Formula, Space group, Method, Remark, Result
Cl₂RuY₂, "R-3m, #166", r2SCAN+rVV10, the magnetic order is undecided, largest atomic moment 0.40 μB; magnetisation 0.05 T; size of the spin polarisation at Fermi level 48 %; lead of parallel spins over the best other order 0.0 meV per magnetic atom
PPtSr, "P6₃/mmc, #194", "r2SCAN+rVV10, from the optical spectrum", -, plasma energy of the free electrons 5.08 eV
CuTe₂Zr, "P3m1, #156", DFT (r2SCAN), -, formation energy -0.58 eV/atom
H₄MgSr, "Cmc2₁, #36", optB86b-vdW, -, density 2.61 g/cm³; energy above competing phases -3 meV/atom